Computed values

free-standing brookite TiO₂(001) slab with 6 cation layers, Miller indices refer to a 9.2 × 5.4 × 5.1 Å cell, 2 O per 50 Å² cell on each surface replaced by 2 F each
functional: r2SCAN+rVV10
remark: not checked against measurements
mean bond length of F bound to 1 cation (at the face with the lower vacuum level): 1.77 Å
mean Bader charge of F bound to 1 cation (at the face with the lower vacuum level): -0.61 e
mean bond distance from F to its 2 nearest-neighbor cations at the surface where the vacuum level is lower: 2.02 Å
average Bader charge of F bonded to 2 cations at the surface with the lower vacuum level: -0.74 e
mean bond distance from O to its 2 nearest-neighbor cations at the surface where the vacuum level is lower: 1.80 Å
average Bader charge of O bonded to 2 cations at the surface with the lower vacuum level: -1.05 e

unsupported 3-cation-layer (111) slab cleaved from ferroelectric o-ZrO₂ (Pca21), P along c, 1 F⁻ adsorbed on the P+ surface and 1 F substituting for O on the P− surface per 46 Å²
functional: r2SCAN+rVV10
remark: not checked against measurements
mean bond length of F bound to 1 cation (at the polarization's positive face): 1.97 Å
mean Bader charge of F bound to 1 cation (at the polarization's positive face): -0.75 e
mean cation–O bond length for 2-coordinate O on the positively polarized surface: 2.00 Å
mean QTAIM charge of O with 2 nearest-neighbour cations at the polarisation's positive face: -1.25 e
mean cation–O bond length for 3-coordinate O on the positively polarized surface: 2.17 Å
mean QTAIM charge of O with 3 nearest-neighbour cations at the polarisation's positive face: -1.33 e

free-standing Hf₀.₅Zr₀.₅O₂ slab (parent phase: monoclinic P21/c, orientation: (111), cation layers: 5), Hf and Zr alternating plane by plane, 1 surface O swapped for 2 F apiece on each side of a cell of area 49 Å²
functional: r2SCAN+rVV10
remark: not checked against measurements
mean bond length of F bound to 1 cation (at the face with the higher vacuum level): 1.92 Å
mean Bader charge of F bound to 1 cation (at the face with the higher vacuum level): -0.71 e
mean bond distance from F to its 2 nearest-neighbor cations at the surface where the vacuum level is higher: 2.14 Å
mean QTAIM charge of F coordinated by 2 cations at the surface with the higher vacuum level: -0.76 e
mean bond distance from O to its 2 nearest-neighbor cations at the surface where the vacuum level is higher: 1.99 Å
mean QTAIM charge of O coordinated by 2 cations at the surface with the higher vacuum level: -1.24 e

free-standing HfO₂ slab (parent phase: monoclinic P21/c, orientation: (1̄01), cation layers: 8), 35 Å² surface cell, 3 × (one O swapped for 2 F) on each of the top and bottom faces
functional: r2SCAN+rVV10
remark: not checked against measurements
average bond length d_avg of F at the surface (cation coordination number 1): 1.89 Å
average partial charge (Bader) on surface F attached to 1 cation: -0.67 e
average bond length of 2-fold coordinated surface F: 2.12 Å
average q_Bader of surface F bound to 2 cations: -0.74 e
average bond length of 3-fold coordinated surface O: 2.06 Å
average q_Bader of surface O bound to 3 cations: -1.27 e

isolated slab of 6 cation layers cut parallel to the (100) plane of β-Ga₂O₃ (space group C2/m), indexed on a 12.2 × 3.0 × 5.8 Å cell, 2×1 cell, with 2 × (O replaced by 2 F) on each face per 35 Å² cell
functional: r2SCAN+rVV10
remark: not checked against measurements
average bond length d_avg of F at the surface (cation coordination number 1): 1.74 Å
average partial charge (Bader) on surface F attached to 1 cation: -0.70 e
average bond length of 2-fold coordinated surface F: 1.92 Å
average q_Bader of surface F bound to 2 cations: -0.75 e
average bond length of 3-fold coordinated surface O: 1.85 Å
average q_Bader of surface O bound to 3 cations: -1.27 e

unsupported (110) thin film of fluorite-structured CeO₂ (Fm-3m) with 8 cation layers, 2 HF adsorbed on each surface per 42 Å² cell
functional: r2SCAN+rVV10
remark: not checked against measurements; sensitive to the arrangement of H
mean bond length of F bound to 1 cation (at the face with the higher vacuum level): 2.05 Å
mean Bader charge of F bound to 1 cation (at the face with the higher vacuum level): -0.65 e
mean bond distance from O to its 3 nearest-neighbor cations at the surface where the vacuum level is higher: 2.26 Å
mean QTAIM charge of O coordinated by 3 cations at the surface with the higher vacuum level: -1.15 e
average bond length d of OH with 3 cation neighbors on the higher-vacuum-level side: 2.47 Å
average Bader charge of OH bridging 3 cations on the termination with the higher vacuum level: -0.64 e

unsupported monoclinic θ-Al₂O₃(001) film (C2/m, 6 cation layers), indexed on a 11.8 × 2.9 × 5.6 Å cell, 2×1 cell, with 2 × (O replaced by 2 F) on each face per 34 Å² cell
functional: r2SCAN+rVV10
remark: not checked against measurements
average bond length d_avg of F at the surface (cation coordination number 1): 1.63 Å
average partial charge (Bader) on surface F attached to 1 cation: -0.83 e
average bond length of 2-fold coordinated surface F: 1.82 Å
average q_Bader of surface F bound to 2 cations: -0.87 e
average bond length of 3-fold coordinated surface O: 1.79 Å
average q_Bader of surface O bound to 3 cations: -1.65 e

a free-standing (10-10) film of 6 cation layers cut from wurtzite (P63mc) AlN, 2×1 cell, with 3 HF taken up on each face per 31 Å² cell
functional: r2SCAN+rVV10
remark: not checked against measurements
average bond length d_avg of F at the surface (cation coordination number 1): 1.67 Å
average partial charge (Bader) on surface F attached to 1 cation: -0.86 e
mean Bader charge on FH at the surface with no bonds to cations: -0.01 e
average bond length of 4-fold coordinated surface N: 1.88 Å
average q_Bader of surface N bound to 4 cations: -2.41 e
mean d(M–NH) for surface NH bonded to 3 cations: 1.88 Å

free-standing GeO₂ in the rutile structure (P42/mnm, (110) slab, thickness = 4 cation layers), 2×1 cell, with 2 × (O replaced by 2 F) on each face per 36 Å² cell
functional: r2SCAN+rVV10
remark: not checked against measurements
average bond length d_avg of F at the surface (cation coordination number 1): 1.72 Å
average partial charge (Bader) on surface F attached to 1 cation: -0.69 e
average bond length of 2-fold coordinated surface F: 1.92 Å
average q_Bader of surface F bound to 2 cations: -0.70 e
average bond length of 3-fold coordinated surface O: 1.89 Å
average q_Bader of surface O bound to 3 cations: -1.28 e